First-principles data

Formula & System & Functional & Remark & Gallium-71 quadrupolar coupling C_Q [MHz] & EFG tensor asymmetry \\
\hline
amorphous InGaZnO4 (cooled at 270 K/ps) & Ga atom (neighbours O at 1.79, 1.89, 1.94, 2.06 and 2.11 Å; nearest metal Ga at 2.97 Å; 2.51 Å from the defect) at interstitial H (charge +1; as a hydroxyl; nearest metals Ga at 2.5 Å, Ga at 2.6 Å, Ga at 2.7 Å, In at 2.8 Å and Zn at 2.8 Å) & HSE06 on r2SCAN geometries & such values missed their lab check; a learned potential made the glass; the sign means little, as η is near 1 & 16.9 & 0.93 \\